Computed values

| formula | space group | system | method | result |
|---|---|---|---|---|
| Hf<sub>6</sub>C | P-31m, no. 162 | face: (0 0 1) | r2SCAN meta-GGA | surface energy of the lowest termination of (001) 1.92 J/m²; work function of the lowest termination of (001) 4.44 eV |
| AlVTa<sub>2</sub>Hf<sub>2</sub>C<sub>4</sub> | P6<sub>3</sub>/mmc, no. 194 | face: (0 0 1) | r2SCAN meta-GGA | surface energy of the lowest termination of (001) 1.63 J/m²; work function of the lowest termination of (001) 4.03 eV |
| kesterite SnZnAg<sub>2</sub>Te<sub>4</sub> | - | - | r2SCAN+rVV10 | surface energy of the lowest termination of (001) 0.44 J/m² |
| SnPt<sub>2</sub>Tb | P6<sub>3</sub>/mmc, no. 194 | face: (0 0 1) | r2SCAN meta-GGA | surface energy of the lowest termination of (001) 1.07 J/m²; work function of the lowest termination of (001) 4.60 eV |
| Cu<sub>2</sub>SrGeS<sub>4</sub> | I-42m, no. 121 | - | r2SCAN meta-GGA | surface energy of the lowest termination of (001) 0.313 J/m² |
| hexagonal ZrO | P-62m | face: (0 0 1) | r2SCAN+rVV10 | surface energy of the lowest termination of (001) 1.85 J/m² |
| Mn<sub>3</sub>N | P6<sub>3</sub>22, no. 182 | face: (0 0 1) | r2SCAN+rVV10 | surface energy of the lowest termination of (001) 1.85 J/m²; work function of the lowest termination of (001) 4.55 eV |
| MAX-phase InZr<sub>2</sub>N | - | face: (0 0 1) | r2SCAN+rVV10 | surface energy of the lowest termination of (001) 1.53 J/m²; work function of the lowest termination of (001) 4.07 eV |
| ordered Hg<sub>0.25</sub>Cd<sub>0.75</sub>Se | P-43m, no. 215 | - | r2SCAN+rVV10 | surface energy of the lowest termination of (001) 0.277 J/m² |
| BeZnGe2As4 | I-42m | - | r2SCAN+rVV10 | surface energy of the lowest termination of (001) 0.623 J/m² |
| ZnAg<sub>2</sub>GeTe<sub>4</sub> | I-4, no. 82 | face: (0 0 1) | r2SCAN meta-GGA | surface energy of the lowest termination of (001) 0.314 J/m² |
| kesterite ZnAg<sub>2</sub>GeS<sub>4</sub> | - | - | r2SCAN+rVV10 | surface energy of the lowest termination of (001) 0.59 J/m²; work function of the lowest termination of (001) 6.02 eV |